Computed values

H_O (one H on an O site) in amorphous In-Ga-Mg oxide with In:Ga:Mg = 1:1:1, In–H configuration (1.76 Å), 2.79 Å between H and the closest O, charge state q = +1 by r²SCAN (remark: a learned potential made the glass; this method's wavenumbers just missed their lab check) -> frequency of the highest harmonic H mode 1624 cm^-1, net charge on H by Bader partitioning -0.42 e